HSE gives Ni3IrSi2 (P-6m2, hexagonal) a mean density of states in a window of roughly ±0.2 eV centred on EF of 0.379 states/eV per atom. GGA-PBEsol predicts that PbSr5Se6 (P-31m, trigonal) (remark: without LO-TO splitting) has an ω_max(Γ) of 174 1/cm.